Simulation summary

1. bare β-Si3N4(0001), surface N atom (bonded to 2 Si, and to Zr of the adsorbate; 0.3 Å below the adsorbate-free surface's top heavy atom; one of 3 alike) beside intact adsorbed ZrCp(NMe2)3, coverage 0.67 per nm²: r2SCAN+rVV10 (remark: the surface is metastable, as it has a lower form; partly dissociated, with a bond stretched by over 18%) shortest N–Si bond 1.69 angstrom, longest N–Si bond 1.73 angstrom, length of the N-Zr bond to the adsorbed species 2.32 angstrom